{"formula": "CuMn2F6", "sg": "#13", "xc": "r²SCAN+U", "density [g/cc]": 4.07, "decomposition energy ΔEd (compound minus competing phases) [meV per atom]": 39}
{"formula": "LiLuMgAg", "sg": "#216", "xc": "DFT (r2SCAN)", "formation energy from the elements [eV atom⁻¹]": -0.14}
{"formula": "Os2VAl", "sg": "#123", "xc": "DFT (r2SCAN)", "bulk modulus [GPa]": 289}
{"formula": "K2MnO4", "sg": "#12", "case": "bands: r2scan, kelvin: 600", "xc": "r²SCAN+DMFT on the frontier bands at 600 K", "z component of the instantaneous local moment in frontier-band DMFT [Bohr magnetons]": 1}
{"formula": "HfTaNi4", "sg": "#123", "xc": "DFT (r2SCAN)", "density [g/cc]": 12.30, "decomposition energy ΔEd (compound minus competing phases) [meV per atom]": 73, "cohesive energy (E_coh) [eV atom⁻¹]": 5.84, "D(EF) [per eV per atom]": 0.42}
{"formula": "K2Cr2O5", "sg": "#12", "xc": "r²SCAN+U", "total magnetic moment per atom [Bohr magnetons per atom]": 0.00}
{"formula": "La4Cd2As5", "sg": "#164", "xc": "DFT (r2SCAN)", "total magnetic moment per atom [Bohr magnetons per atom]": 0.00}
{"formula": "Ni2BeSi", "sg": "#4", "xc": "DFT (PBEsol)", "formation energy from the elements [eV atom⁻¹]": -0.59}
{"formula": "MnCO3·2H2O", "sg": "#15", "case": "double counting: following, kelvin: 600", "xc": "PBEsol+DMFT at 600 K, paramagnetic", "theoretical energy gap of the paramagnetic state from dynamical mean-field theory [eV]": 4.8, "largest long-lived local moment along one axis in paramagnetic DMFT [Bohr magnetons]": 4.9, "largest DMFT instantaneous on-site magnetic moment (z component) [Bohr magnetons]": 4.88}
{"formula": "NpPtGa5", "sg": "#123", "xc": "DFT (r2SCAN)", "density [g/cc]": 10.06, "decomposition energy ΔEd (compound minus competing phases) [meV per atom]": -12, "cohesive energy (E_coh) [eV atom⁻¹]": 4.04, "D(EF) [per eV per atom]": 0.34}
{"formula": "LaYAu2Ge2", "sg": "#187", "xc": "DFT (r2SCAN)", "modulus of elasticity in shear [GPa]": 42, "Young's modulus E [GPa]": 109}
{"formula": "TaON", "sg": "#198", "measured": "TaON (phase not stated): band gap 2.4 eV (n-type)", "xc": "DFT (r2SCAN)", "theoretical E_gap [eV]": 1.91}